Crystal & Space group & System & Theory & Remark & Result \\
\hline
Ga-Zn-O in the amorphous phase (Ga:Zn at. ratio 1:2) & - & O atom (neighbours Ga at 1.82 Å (which has 4 O), Ga at 1.89 Å (4 O), Zn at 2.00 Å (4 O)), defect-free, melt-quenched sample 5 & HSE06 ΔSCF on r²SCAN geometries & not checked against measurements; a learned potential made the glass & O 1s core-level binding energy shift relative to the O average in the defect-free film 0.30 eV \\
a-Al$_{2}$O$_{3}$/a-InGaZnO$_{4}$ stack & - & O atom (bonded to 2 Ga at 1.83 to 2.12 Å and 2 Zn at 2.00 to 2.03 Å; 1.8 Å from the defect's centre; 3.8 Å into the amorphous InGaZnO4 from the interface) at an O vacancy (charge +2; 3.9 Å into the amorphous InGaZnO4 from the interface) in a stack & HSE06 ΔSCF & atoms' shifts narrowly missed their lab check; one small model of the interface; includes a wider rearrangement of the stack; an unsure alignment & O 1s chemical shift relative to the same atom in the absence of the defect 0.36 eV \\
0.25 ML O(fcc)/Ir(111)-(2×2) & - & O atom (bonded to H and C; donating an H bond to O) of intact adsorbed EtCOOH, adsorbate coverage of 0.98 per nm² & RPBE ΔSCF on r²SCAN+rVV10 geometries & not checked against measurements; at best metastable, as a reacted form is lower & core-level O 1s binding-energy shift (relative to O bonded to H and C in gaseous EtCOOH, after adding the adsorbate-free surface's work function) -1.29 eV \\
Ga-Zn-O in the amorphous phase (Ga:Zn at. ratio 2:1) & - & O atom (neighbours Ga at 1.84 Å (which has 4 O), Ga at 1.88 Å (4 O), Ga at 1.92 Å (5 O); 1.85 Å from the defect) at an O vacancy (charge +2; the missing O was bonded to 2 Ga and 1 Zn; nearest metals Ga at 1.9 Å, Ga at 2.2 Å, Zn at 2.5 Å, Ga at 3.4 Å and Ga at 3.5 Å) & HSE06 ΔSCF on r²SCAN geometries & not checked against measurements; a learned potential made the glass; without the cell's charged background, about 0.2 eV higher per unit of positive charge & O 1s core-level binding energy shift relative to the O average in the defect-free film 1.31 eV \\
amorphous HfO2 with 6.7 F per nm² & - & O atom (bonded to N, and to Hf of the surface) of intact adsorbed N2O, coverage 0.84 per nm² & PBEsol ΔSCF on r²SCAN+rVV10 geometries & not checked against measurements; one small patch, and a learned potential made the glass; the surface is metastable, as it has a lower form & O 1s BE shift (reference: O attached to N in N$_{2}$O vapor) -0.16 eV \\
amorphous In-Ga-Zn oxide (In:Ga:Zn = 1:4:1) & - & O atom (of a hydroxyl; neighbours Ga at 1.97 Å (which has 5 O), Ga at 2.08 Å (5 O), Ga at 2.11 Å (5 O); H at 0.990 Å; 0.99 Å from the defect) at interstitial H (charge -1; as a hydroxyl; nearest metals Ga at 2.3 Å, Ga at 2.5 Å, Ga at 2.5 Å, Ga at 2.6 Å and Ga at 2.7 Å) & r²SCAN ΔSCF & a learned potential made the glass; it may ionize in a larger cell; metals trap two of the electrons, and in HSE06 such forms are almost never as stable as charge +1; without the cell's charged background, about 0.2 eV higher per unit of positive charge & O 1s core-level binding energy shift relative to the O average in the defect-free film 1.24 eV \\
amorphous indium gallium zinc oxide with an atomic ratio of In:Ga:Zn = 5:1:6 & - & O atom (neighbours Zn at 1.90 Å (which has 4 O), In at 2.13 Å (6 O), In at 2.17 Å (6 O), In at 2.40 Å (6 O)), defect-free, melt-quenched sample 7 & r²SCAN ΔSCF & not checked against measurements; a learned potential made the glass & O 1s core-level binding energy shift relative to the O average in the defect-free film -0.18 eV \\
amorphous indium gallium zinc oxide with an atomic ratio of In:Ga:Zn = 1:1:2 & - & hydroxyl's O at interstitial H (charge +1) & HSE06 ΔSCF on r²SCAN geometries & a learned potential made the glass; without the cell's charged background, about 0.2 eV higher per unit of positive charge; some sites include a lasting rearrangement of the glass & average O 1s binding energy shift of the 3 O atoms coordinated by 1 In, 1 Ga and 1 Zn, with respect to the O average in the defect-free film 1.93 eV; O 1s core-level shift (CLS) from the mean O 1s binding energy of the defect-free film, averaged over the 9 sites with 1 In and 2 Zn nearest neighbours 1.54 eV; mean O 1s core-level binding-energy shift over the 3 sites bonded to 3 Zn (relative to the O mean in the defect-free film) 1.48 eV \\
pristine GaAs(110) & - & O atom (bonded to C) of intact adsorbed CO, adsorbate coverage of 0.74 per nm² & HSE06 ΔSCF on r²SCAN+rVV10 geometries & not checked against measurements; less sure, as electrons probably drifted into a level that the hole pulls down & O 1s BE shift (reference: O attached to C in CO vapor) -3.10 eV \\
HfZrO4 & Pc & Ta on Hf's site next to a vacancy of Zr, polar orthorhombic phase, Hf and Zr in alternate (001) planes, charge -3, atom: O with 1 Hf at 1.97 Å and 1 Zr at 1.97 Å, 2.2 Å from the defect & PBEsol ΔSCF on r²SCAN geometries & such values missed their lab check & O 1s BE shift referenced to the same crystallographic site in the pristine host -1.23 eV; O 1s BE shift referenced to the mean over O sites in the pristine host -1.45 eV \\
SiO$_{2}$/Si$_{0.75}$Ge$_{0.25}$(001) strained to Si & - & O atom (bonded to 2 Si at 1.62 to 1.65 Å with an angle of 135°; 3.3 Å from the defect's centre; 1.1 Å into the amorphous SiO2 from the interface) at a Si vacancy (charge 0; 2.0 Å into the Si0.75Ge0.25 from the interface) in a stack & PBEsol ΔSCF on HSE06 geometries & atoms' shifts narrowly missed their lab check; one small model of the interface; the alloy is an ordered stand-in; atoms move off their sites & O 1s chemical shift relative to the same atom in the absence of the defect 0.39 eV; O 1s ΔBE, initial-state part (with defect minus without, same atom) 0.06 eV; screening part of the defect-induced O 1s core-level shift (same atom, with vs. without the defect) 0.33 eV \\
GeO$_{2}$-on-germanium system with (001) substrate orientation & - & O atom (bonded to 2 Ge at 1.75 to 1.87 Å with an angle of 106°; 2.2 Å from the defect's centre; 2.0 Å into the amorphous GeO2 from the interface) at interstitial H (charge -1; 0.1 Å into the amorphous GeO2 from the interface) in a stack & HSE06 ΔSCF & atoms' shifts narrowly missed their lab check; one small model of the interface; includes a wider rearrangement of the stack; atoms move off their sites & O 1s binding energy shift relative to the average inside the defect-free amorphous GeO$_{2}$ -1.82 eV \\
HfSiO4 & I41/amd & Ti on Hf's site next to a vacancy of O, charge +2, atom: O with 2 Si at 1.65 to 1.76 Å and 1 Hf at 2.29 Å, 4.2 Å from the defect & HSE06 ΔSCF on r²SCAN geometries & such values missed their lab check & O 1s BE shift vs. pristine crystal 1.74 eV \\
HfO$_{2}$/SiO$_{2}$ gate stack on Si(001) & - & O atom (bonded to 3 Hf at 1.97 to 2.08 Å; 3.0 Å from the defect's centre; 0.6 Å into the amorphous HfO2 from the SiO2/HfO2 interface nearest the channel's upper face) at an O vacancy (charge +2; 1.6 Å into the amorphous HfO2 from the SiO2/HfO2 interface nearest the channel's upper face) in a stack & HSE06 ΔSCF & atoms' shifts narrowly missed their lab check; one small model of the interface; includes a wider rearrangement of the stack; atoms move off their sites; the defect has rebonded away from its first site; a final state kept from drawing electrons into an empty level; includes this model's interface dipole; not converged with the cell's size & O 1s core-electron binding energy (CEBE) minus its mean inside the amorphous SiO$_{2}$ on the channel's top face without the defect -0.76 eV \\
a-HfO$_{2}$/1L-WS$_{2}$ heterostructure & - & O atom (bonded to 2 Hf at 1.94 to 1.99 Å with an angle of 107°; 2.5 Å from the defect's centre; 1.1 Å into the amorphous HfO2 from the interface) at an O vacancy (charge 0; 3.2 Å into the amorphous HfO2 from the interface) in a stack & r²SCAN ΔSCF on HSE06+D3(BJ) geometries & atoms' shifts narrowly missed their lab check; one small model of the interface & O 1s chemical shift relative to the same atom in the absence of the defect 0.00 eV \\
In-Zn-O in the amorphous phase (In:Zn at. ratio 5:1) & - & O atom (neighbours In at 2.05 Å (which has 5 O), In at 2.06 Å (5 O), In at 2.13 Å (6 O)), defect-free, melt-quenched sample 3 & HSE06 ΔSCF on r²SCAN geometries & not checked against measurements; a learned potential made the glass & O 1s core-level binding energy shift relative to the O average in the defect-free film -0.31 eV \\
amorphous In-Ga-Zn oxide (In:Ga:Zn = 1:3:2) & - & O atom (neighbours Ga at 1.87 Å (which has 4 O), Zn at 1.89 Å (3 O), In at 2.08 Å (5 O); 3.74 Å from the defect) at an O vacancy holding one H (charge -1; as H on metal; the missing O was bonded to 2 In, 1 Ga and 1 Zn; nearest metals Ga at 2.1 Å, In at 2.2 Å, Zn at 2.2 Å, In at 2.4 Å and Zn at 3.2 Å) & HSE06 ΔSCF on r²SCAN geometries & not checked against measurements; a learned potential made the glass; it may ionize in a larger cell; metals trap two of the electrons, and in HSE06 such forms are almost never as stable as charge +1; without the cell's charged background, about 0.2 eV higher per unit of positive charge & O 1s core-level binding energy shift relative to the O average in the defect-free film -0.38 eV \\
In-Ga-O in the amorphous phase (In:Ga at. ratio 1:1) & - & O atom (neighbours Ga at 1.90 Å (which has 4 O), Ga at 1.94 Å (4 O), Ga at 2.03 Å (6 O), In at 2.38 Å (6 O); 3.9 Å from the defect) at an O vacancy (charge +2; the missing O was bonded to 3 Ga; nearest metals Ga at 2.2 Å, Ga at 2.2 Å, Ga at 2.8 Å, Ga at 2.9 Å and Ga at 3.5 Å) & HSE06 ΔSCF on r²SCAN geometries & not checked against measurements; a learned potential made the glass; without the cell's charged background, about 0.2 eV higher per unit of positive charge & O 1s core-level binding energy shift relative to the O average in the defect-free film 1.15 eV \\
amorphous ZrO2 on amorphous Al2O3 & - & O atom (bonded to 1 Al at 1.75 Å and 2 Zr at 2.09 to 2.13 Å; 2.3 Å from the defect's centre; 0.4 Å into the amorphous Al2O3 from the interface) at an O vacancy (charge 0; 2.0 Å into the amorphous Al2O3 from the interface) in a stack & PBEsol ΔSCF on HSE06 geometries & atoms' shifts narrowly missed their lab check; one small model of the interface & O 1s chemical shift relative to the same atom in the absence of the defect 0.16 eV; O 1s ΔBE, initial-state part (with defect minus without, same atom) 0.23 eV; screening part of the defect-induced O 1s core-level shift (same atom, with vs. without the defect) -0.07 eV \\
a-SiO$_{2}$/a-InGaZnO$_{4}$ stack & - & O atom (bonded to 1 O at 1.43 Å and 1 Si at 1.65 Å with an angle of 107°; bonded to the added O; 1.2 Å into the amorphous SiO2 from the interface) at interstitial O (charge 0; 1.6 Å into the amorphous SiO2 from the interface) in a stack & HSE06 ΔSCF & atoms' shifts narrowly missed their lab check; one small model of the interface & O 1s chemical shift relative to the same atom in the absence of the defect 1.37 eV \\
amorphous-phase Ga$_{2}$O$_{3}$ & - & O atom (neighbours Ga at 1.84 Å (which has 4 O), Ga at 1.89 Å (5 O), Ga at 2.13 Å (5 O); 2.47 Å from the defect) at an O vacancy with one H 2.9 Å away (charge -1; as H on metal; the missing O was bonded to 3 Ga; the metals nearest to the vacant site are Ga at 1.3 Å, Ga at 1.6 Å, Ga at 2.6 Å, Ga at 3.5 Å and Ga at 3.5 Å) & r²SCAN ΔSCF & not checked against measurements; a learned potential made the glass; metals trap two of the electrons; without the cell's charged background, about 0.2 eV higher per unit of positive charge & O 1s core-level binding energy shift relative to the O average in the defect-free film -1.07 eV \\
orthorhombic Hf0.5Zr0.5O2 between TiN(111) electrodes & - & O atom (bonded to 3 Ti at 2.06 to 2.54 Å and 2 Hf at 2.17 to 2.27 Å; 2.6 Å from the defect's centre; 1.5 Å outside the electrode's outer plane that the polarization points away from) at interstitial H (1.8 Å into the orthorhombic Hf0.5Zr0.5O2 from the electrode's outer plane that the polarization points away from) in a stack & PBEsol ΔSCF on r²SCAN geometries & atoms' shifts narrowly missed their lab check; one small model of the interface; the stack's own moments are left out; the shift's zero is unsure by a few tenths of an eV & ΔE$_{B}$(O 1s) relative to the mean defect-free o-Hf$_{0.5}$Zr$_{0.5}$O$_{2}$ line at 3–5.5 Å from the metal -0.35 eV; initial-state part of the O 1s shift (relative to the mean line 3 to 5.5 Å from the metal in the orthorhombic Hf0.5Zr0.5O2 without the defect) 0.20 eV; final-state (screening) part of the O 1s shift (relative to the mean line 3 to 5.5 Å from the metal in the orthorhombic Hf0.5Zr0.5O2 without the defect) -0.55 eV \\
monoclinic ZrO2 & P21/c & Ge on Zr's site next to La on Zr's site, charge -1, atom: O with 1 Ge at 1.83 Å, 1 Zr at 2.14 Å and 1 La at 2.34 Å, 1.8 Å from the defect & r²SCAN ΔSCF & such values missed their lab check & O 1s BE shift referenced to the same crystallographic site in the pristine host -0.22 eV; O 1s BE shift referenced to the mean over O sites in the pristine host -0.44 eV; initial-state component of the oxygen 1s XPS chemical shift, referenced to the same crystallographic site in the defect-free host -0.30 eV; screening contribution to the O 1s binding-energy shift with respect to the corresponding site in the pristine crystal 0.08 eV \\
nitrided SiO$_{2}$/4H-SiC(11$\bar{2}$0) & - & O atom (bonded to 1 H at 0.97 Å and 2 Si at 1.74 to 1.75 Å; bonded to the added H; 3.3 Å into the amorphous SiO2 from the interface) at interstitial H (charge +1; 3.1 Å into the amorphous SiO2 from the interface) in a stack & HSE06 ΔSCF & atoms' shifts narrowly missed their lab check; one small model of the interface & O 1s binding energy shift relative to the average inside the defect-free amorphous SiO$_{2}$ 4.10 eV \\